{"formula": "CaAu₂F₈", "sg": "P4/mcc", "xc": "r2SCAN meta-GGA", "magnitude of the Au quadrupole coupling constant [MHz]": 287, "highest Au NQR frequency [MHz]": 144}
{"formula": "La2Pd3AuZn4", "sg": "P-4m2", "xc": "r2SCAN meta-GGA", "magnitude of the Au quadrupole coupling constant [MHz]": 93.1, "highest Au NQR frequency [MHz]": 46.6}
{"formula": "SrAu₂Sn", "sg": "Pnma", "xc": "r2SCAN meta-GGA", "magnitude of the Au quadrupole coupling constant [MHz]": 341, "highest Au NQR frequency [MHz]": 181}
{"formula": "Sr₂Ag₃AuGa₄", "sg": "P-4m2", "xc": "r2SCAN meta-GGA", "magnitude of the Au quadrupole coupling constant [MHz]": 78.3, "highest Au NQR frequency [MHz]": 39.2}
{"formula": "Gd₂Ir₂Cu", "sg": "Immm", "xc": "r2SCAN meta-GGA", "magnitude of the Ir quadrupole coupling constant [MHz]": 677, "highest Ir NQR frequency [MHz]": 377}
{"formula": "NbAuZn₂", "sg": "P4/mmm", "xc": "r2SCAN meta-GGA", "magnitude of the Au quadrupole coupling constant [MHz]": 89.3, "highest Au NQR frequency [MHz]": 44.6}
{"formula": "Ca2OsO6", "sg": "P42/mnm", "xc": "r2SCAN meta-GGA", "magnitude of the Os quadrupole coupling constant [MHz]": 111, "highest Os NQR frequency [MHz]": 57.8}
{"formula": "CaAuScTe₃", "sg": "P2₁/m", "xc": "r2SCAN+rVV10", "magnitude of the Au quadrupole coupling constant [MHz]": 145, "highest Au NQR frequency [MHz]": 77.2}